First-principles data

| compound | symmetry | theory | remark | result |
|---|---|---|---|---|
| Ba9Sc2Si6O24 | R-3, no. 148 | r2SCAN | - | effective mass of holes in the a–b plane 10 m0; m*h,∥c 7.5 m0 |
| Tl3BiSe4 | R-3m, no. 166 | r2SCAN+rVV10 | - | Im ε_inter at ħω = 0.5 eV 1.1; Im ε_inter at ħω = 0.75 eV 4.1; Im ε_inter at ħω = 1 eV 28; Im ε_inter at ħω = 1.25 eV 14; Im ε_inter at ħω = 1.5 eV 13; Im ε_inter at ħω = 2 eV 14 |
| Co3Mn3Ti2O16 | Cm, no. 8 | r2SCAN+U | - | average electron effective mass 19.00 m0 |
| Sr2CaTe3 | P-3m1 | r2SCAN+rVV10 | - | ΔE(VB1–VB2) 0.00 eV |
| V6RuRh | Cmmm, no. 65 | r2SCAN | - | CIE 1976 lightness 82; CIELAB a* 4; yellowness (b*) 3; chroma (C*ab) 5 |
| HoCoGe | Pnma | r2SCAN | - | maximum atomic-sphere spin moment excluding 4f moments 1.28 μB; mean spin-splitting energy over the uppermost 1 eV of the occupied bands 0.033 eV; mean spin-splitting energy over the first 1 eV of the unoccupied bands 0.053 eV; maximal spin polarization P of the charge current 20 %; min E(other magnetic orders) − min E(altermagnetic orders) 0.8 meV per magnetic atom |
| CsKNaH3 | P2_1/m, no. 11 | HSE06 | - | theoretical direct band gap 4.01 eV; bandgap calculated with spin–orbit coupling (SOC) 3.81 eV |
| La3Sb | Pm-3m, no. 221 | r2SCAN+rVV10 | - | mean atomic volume 30.7 Å^3/atom |
| PdIn6Bi2 | P-62m, no. 189 | HSE06 | - | bandgap calculated with spin–orbit coupling (SOC) 0.00 eV |
| CsAgThTe3 | Cmcm, no. 63 | r2SCAN+rVV10 | - | average Bader volume of Cs 38.6 Å³; average Bader volume of Ag 23.2 Å³; average Bader volume of Th 23.6 Å³; average Bader volume of Te 45.1 Å³ |
| MnIn2Se2S2 | R3m | r2SCAN+rVV10 | - | orbital-resolved DOS at EF for Mn 3d (eV⁻¹ per Mn atom) 0.089; orbital-resolved DOS at EF for In 5s (eV⁻¹ per In atom) 0.003; orbital-resolved DOS at EF for In 5p (eV⁻¹ per In atom) 0.001; orbital-resolved DOS at EF for Se 4p (eV⁻¹ per Se atom) 0.002; orbital-resolved DOS at EF for S 3p (eV⁻¹ per S atom) 0.060 |
| Ti8Ga4CN3 | P-3m1, no. 164 | r2SCAN | metallic, and in good metals electrons carry most of the heat | Pugh's ductility index (B/G) 1.39; longitudinal sound velocity 7.56 km/s; vt 4.59 km/s; Debye sound velocity vD 5.07 km/s; θ_Debye 641 K; glass limit of κ_lat 1.7 W/m·K |
| CaMoF5 | P21/c | r2SCAN+U | - | main component Vzz of the EFG tensor at Ca -3.09 ×10²¹ V/m²; quadrupole asymmetry parameter for calcium 0.56; unsigned quadrupole coupling constant (QCC) of Ca 3.05 MHz; highest NQR transition frequency for Ca 0.632 MHz; main component Vzz of the EFG tensor at Mo 7.75 ×10²¹ V/m²; quadrupole asymmetry parameter for molybdenum 0.17 |
| Ra2Te3 | P-1, no. 2 | HSE06 | - | theoretical direct band gap 1.69 eV; bandgap calculated with spin–orbit coupling (SOC) 1.56 eV; theoretical direct band gap with SOC 1.63 eV |
| CsEuVS4 | P2_1/m, no. 11 | r2SCAN+rVV10 | - | magnetic polarization J 0.42 T |
| Ni12Sn3Sb | P4/mmm, no. 123 | r2SCAN | - | Fermi-level density of states 0.27 per eV per atom |